Simulation summary

We ran r2SCAN with independent particles and HSE06's gap, at 589 nm on K<sub>4</sub>TiSiS<sub>6</sub> (#8) (gap: HSE06, wavelength: 589, thickness: 500) and found that its real part of the refractive index at 589 nm (provided the direct gap exceeds the photon energy) is 2.04 and its birefringence at 589 nm (if below the direct band gap) is 0.178.
When Ba<sub>8</sub>SrTe<sub>3</sub>O<sub>18</sub> (#14) is calculated with r2SCAN, the magnetic moment is 0.00 μB per atom.
We ran r2SCAN on HfNiGe (Pnma) (no spin) and found that its average volume per atom is 15.1 Å³/atom.
When TiAl<sub>2</sub>Ge (#139) is calculated with r2SCAN, the electrical resistivity due to phonon scattering at 300 K in the direction of highest conductivity, calculated with r²SCAN is 27.89 μΩ·cm, the r2SCAN electrical resistivity anisotropy ratio (max/min) is 1.28, the r2SCAN electron-phonon resistivity at 77 K in the Ziman approximation is 3.49 μΩ·cm, the temperature coefficient of the phonon-limited resistivity at 300 K in r2SCAN is 0.39 % per K, the Drude transport lifetime τ<sub>tr</sub> at T = 300 K is 12.5 fs and the intraband plasma energy at the r2SCAN level is 3.46 eV.
We ran PBEsol on Ti3O5F (P4/mmm) and found that its average volume per atom is 10.4 Å³/atom.
When Zn<sub>3</sub>Al<sub>2</sub>Te<sub>6</sub> (#146) is calculated with r2SCAN+rVV10, the average volume per atom is 29.8 Å³/atom.
We ran at 0 K, r2SCAN on BST50 (#8) and found that its largest clamped electro-optic coefficient is 46.35 pm/V, its constant-strain EO figure of merit n³r in the most favorable direction is 566.7 pm/V and its max. n³r^S/ε (ε parallel to the field) is 10.77 pm/V.
When PbO (P4/nmm) is calculated with r2SCAN, of the electrons alone, at long wavelengths, the n<sub>max</sub> − n<sub>min</sub> is 0.112 and the refractive index (RI) is 2.456. As measured, it has a size of the birefringence of 0.13 (litharge, at 671 nm, ordinary minus extraordinary index, Li light) and a refractive index of 2.61 (litharge, average index, visible).
When sodium orthotantalate (#13) is calculated with r2SCAN, the average volume per atom is 12.0 Å³/atom.
We ran r2SCAN on Ge<sub>2</sub>C (#141) and found that its average volume per atom is 15.2 Å³/atom.
We ran r2SCAN+rVV10 on antimony selenide (#186) and found that its magnetic moment is 0.00 μB per atom.
When LaPdGe3 (I4mm) is calculated with r2SCAN, the electrical resistivity due to phonon scattering at 300 K in the direction of highest conductivity, calculated with r²SCAN is 13.72 μΩ·cm, the r2SCAN electrical resistivity anisotropy ratio (max/min) is 3.12, the phonon-limited electrical resistivity at 77 K from the Ziman formula is 3.25 μΩ·cm, the temperature coefficient of the phonon-limited resistivity at 300 K in r2SCAN is 0.352 % per K, the electron transport lifetime τ<sub>tr</sub> at 300 K (Drude model, r2SCAN) is 11.8 fs and the intraband plasma energy at the r2SCAN level is 4.85 eV.
We ran PBEsol on Li2Nb3Si4 (Amm2) and found that its magnetic moment is 0.00 μB per atom.
We ran anisotropic Eliashberg theory in PBEsol on RhPb<sub>2</sub> (#225) and found that its critical temperature within the anisotropic Migdal–Eliashberg formalism is 0.7 K. In experiments on RhPb2 (C16, I4/mcm), the superconducting temperature is 2.66 K.
When CsInO<sub>2</sub> (#166) is calculated with r2SCAN+rVV10, the formation energy from the elements is -1.72 eV per atom.
When SrHfO3 (P4/mbm) is calculated with r2SCAN, the magnetic moment is 0.00 μB per atom.